alpha-NbPd3, calcium at the niobium position, substitution level 1/9; SOGGA11; substitution energy 0.2 eV
WTi2C2Si [P6_3/mmc]; r2SCAN+SOC; DOS near E_F (about ±0.4 eV) 0.440 states/eV per atom
HgZn2SSe2 [Pm], neutral O interstitial, 24-atom cell, from the pure elements; DFT (r2SCAN); formation energy 0.0 eV
AlCl3 [R-3], sheet, 1 layer; r2SCAN+D3(BJ) (remark: doubtful); reciprocal of the direction-averaged inverse hole effective mass 1.917 mₑ
Ta2Pt [I4/mcm]; PET-MAD-S 1.6 (machine-learned potential); lowest q = 0 optical phonon frequency ν_opt (minus sign if imaginary) 74.11 cm-1
Nb3Se2 [I4/mmm]; MS-B86bl; calculated bandgap 0.0 eV
NaCl-type plutonium monoantimonide (110), 10.9 Å thin film; DFT (r2SCAN) (remark: doubtful: the cell isn't fully relaxed); DOS near E_F (about ±0.2 eV) 1.715 states/eV per atom; spin polarization near the Fermi level 90.32 %; highest spin magnetic moment among all atomic sites 5.087 μB
MgScCu2Ga2 (11-20) [P-3m1], 8.5 Å thin film; vdW-DF3-opt1; calculated bandgap 0.0 eV
TaMnB4 [P6/mmm], neutral antisite boron on the manganese sublattice, supercell size: 48 atoms; r2SCAN+rVV10; DOS near E_F (about ±0.4 eV) 0.252 states/eV per atom; spin polarization near the Fermi level -5.34 %; highest spin magnetic moment among all atomic sites 2.982 μB
Mg3La3Ir2Au [P31m], neutral La vacancy, 27-atom cell, from the pure elements; hybrid DFT (HSE06) (remark: doubtful: it includes the strain energy of another functional's geometry); formation energy 3.0 eV
FeNb2S6 [Cm]; r2SCAN+D3(BJ) (remark: doubtful); reciprocal of the direction-averaged inverse hole effective mass 2.447 mₑ
Ag4Al3 [R3]; MS1; DOS near E_F (about ±0.4 eV) 0.295 states/eV per atom
MgPSe3 [R-3], 2D slab, 3-layer; r2SCAN+rVV10; reciprocal of the direction-averaged inverse hole effective mass 0.560 mₑ
Cs2Sb [Pnma]; TM; calculated widest DOS gap near the Fermi level E_F 0.308 eV; calculated highest occupied to lowest unoccupied eigenvalue gap 0.308 eV
Sr3Pd2As3 [P2_1/m], neutral antisite arsenic on the palladium sublattice, vs. pure elements, 32 atoms/cell; DFT (r2SCAN); formation energy 1.1 eV
Nb2WMo [P4/mmm], neutral antisite niobium on the tungsten sublattice, supercell size: 32 atoms; HISS; DOS near E_F (about ±0.4 eV) 0.660 states/eV per atom